compound  space group  system  theory  remark  result
La3Al2O7  I4/mmm  In substituting for Al, 1 in 8  PBEsol  -  substitutional energy 5.50 eV
Hf2TiSnS8  C2/m  -  r2SCAN  doubtful: it includes the strain energy of another functional's geometry  formation enthalpy -1.39 eV per atom